DFT results

Crystal; Symmetry; Functional; Cell volume per atom [Å3/atom]
BaCa4Pt2In; I4/mcm; r²SCAN; 29.5